First-principles data

| Formula | Space group | System | Functional | Remark | Result | measured |
|---|---|---|---|---|---|---|
| delafossite LaCuO₂ | - | neutral oxygen monovacancy (V_{O}), 32-atom cell, μi = μi(pure element) | MACE-MPA-0 (machine-learned potential) | - | E_form 5.21 eV | - |
| Si₃C₂Ge | C222₁, #20 | (110) surface, 4.5 Å thick layer | PET-OMAD-S (machine-learned potential) | - | surface energy γ 1.33 J/m2 | - |
| 4H-Cu | P63/mmc | Zn substituting for Cu (site 1 of 2), 6.25% Zn | DFT-PBE | - | density of states within about 0.4 eV of the Fermi energy 0.290 states/eV per atom | - |
| L12-ordered AgAu₃ | - | - | DFT-PBE | - | density of states within about 0.4 eV of the Fermi energy 0.285 states/eV per atom; isotropic shear modulus μ (Hill approximation) 23.57 GPa; VRH-averaged elastic modulus E 66.62 GPa; alloy formation energy referenced to the Fm-3m phases of silver and gold -46.15 meV atom⁻¹; VRH Poisson's ratio 0.413; polycrystalline longitudinal sound velocity 3.130 km/s | - |
| In₄Ga₃P₆As | Cm, #8 | lead substituting for indium (Pb_{In}) (site 3 of 4), 12.5% Pb substitution | DFT-PBEsol | - | theoretical largest Eg near the Fermi energy 0.202 eV; theoretical energy separation between the highest filled and lowest empty states 0.000 eV | - |
| ZrTi₃Si₄ | Pm, #6 | hafnium substituting for zirconium (Hf_{Zr}), 1 of 4 replaced | vdW-DF-cx | - | density of states within about 0.4 eV of the Fermi energy 0.370 states/eV per atom | - |
| HfZrN2 | P-6m2 | neutral Zr vacancy, 36-atom cell | DFT (LDA) | - | density of states within about 0.4 eV of the Fermi energy 0.261 states/eV per atom | - |
| C₂Si | P3m1, #156 | (11-20) surface, 8.8 Å thick layer | SCAN | - | CBM depth below vacuum 4.88 eV | - |
| alpha-Hf | - | (11-20) surface, 9.6 Å thick layer | PET-MAD-S 1.6 (machine-learned potential) | - | surface energy γ 2.09 J/m2 | - |
| Zn₆S₂Se₃Te | P3m1, #156 | neutral selenium-on-sulfur antisite defect (Se_{S}) (site 2 of 2), 36 atoms per supercell | DFT-PBEsol | - | average nearest-neighbor outward relaxation at the defect site 0.091 Å; maximum host-atom displacement Δr_max 0.109 Å | - |
| ScTaO₄ | Cmmm, #65 | neutral oxygen monovacancy (V_{O}) (next to 1 Sc and 2 Ta), 24 atoms per supercell | HSE03 | - | theoretical largest Eg near the Fermi energy 2.889 eV; theoretical energy separation between the highest filled and lowest empty states 0.686 eV | - |
| TaZrN | P31m, #157 | - | DFT-PBEsol | - | ΔEf -1.24 eV per atom | - |
| GeS | - | arsenic substituting for sulfur (As_{S}) in a sheet, 1 of 16 replaced | DFT-PBE | - | lattice parameter along the a axis 3.721 Å; lattice parameter b 4.230 Å; separation of the outermost nuclei along the surface normal 2.831 Å; average distance from the impurity site to the 3 nearest atoms 2.619 Å; relative change in area per atom -2.696 % | - |
| Td-TaIrTe₄ | - | - | DFT-PBE | - | theoretical VBM–CBM gap 0.00 eV | - |
| In₃GaN₄ | R3m, #160 | (11-20) surface, 8.6 Å thick layer | DFT-PBEsol | - | valence band maximum below the vacuum level 5.22 eV | - |
| In2TeS | - | sheet | DFT-PBEsol | doubtful | valence band maximum below the vacuum level 5.87 eV | - |
| Zr₂SnPtS₈ | C2/m, #12 | - | DFT-PBE | doubtful: the cell and its end members may not have kept one structure | mixing enthalpy with respect to Imma ZrSnS₄ and Imma ZrPtS₄ -9.141 meV atom⁻¹ | - |
| CuAl3 | P-3m1 | (10-10) surface, 9.7 Å film | DFT-PBEsol | - | surface energy γ 0.76 J/m2 | - |
| PbSnS₂ | C2/m, #12 | (100) surface, 20.6 Å thick layer | r2SCAN+rVV10 | - | theoretical VBM–CBM gap 0.60 eV | bulk PbSnS2 (Pnma): optical gap = 1.05 eV |
| Y₂VPO₈ | I-4m2, #119 | - | SevenNet-l3i5 (machine-learned potential) | - | V/N 13.1 Å^3/atom | - |
| Cd₃S₂Se | Imm2, #44 | (100) surface, 8.4 Å thick layer | DFT-HSE06 | - | valence band maximum below the vacuum level 6.51 eV | - |
| wurtzite InN | P63mc | - | DFT (LDA) | - | lattice parameter along the a axis 3.498 Å; cell parameter along the c axis 5.654 Å; density 7.139 g/cm3; mean nearest-neighbour distance 2.133 Å; minimum atomic pair distance r_min 2.133 Å | a = 3.545, c = 5.703 Å (wurtzite, 298 K), density = 6.88 g/cm³ (wurtzite, 300 K) |
| TiPd2Ag | Pmmn | (100) surface, 4.6 Å film | DFT-PBE | - | vacuum work function 4.75 eV | - |
| AlIn₃ | I4/mmm, #139 | - | DFT-PBEsol | - | density of states within about 0.4 eV of the Fermi energy 0.426 states/eV per atom; maximum zone-centre phonon frequency ω_max of the modelled cell 153.1 cm^-1; orientationally averaged unscreened plasma frequency 10.77 eV; bare in-plane plasma frequency ωp,ab 10.88 eV; Drude plasma frequency for light polarized along c 10.56 eV; orientation-averaged ρλ product 6.589 10⁻¹⁶ Ω m² | - |